With vdW-DF-cx, we obtain for a neutral vacant S site (VS) (site 1 of 2) in Zr2InS4 (P2/m) (relative to the pure elements, supercell of 28 atoms) (remark: doubtful: it includes the strain energy of another functional's geometry) a formation energy of 4.08 eV.